DFT results

rhombohedral NaSn2As2 in R-3m, +2.4% uniaxial strain along [1-100] | DFT-LDA | electronic DOS in a window of about ±0.2 eV centered on the Fermi energy 0.289 states/eV per atom | ΔE vs. the undeformed cell 2.613 meV/atom | longitudinal stress in uniaxial tension (+) or compression (−) 1.280 GPa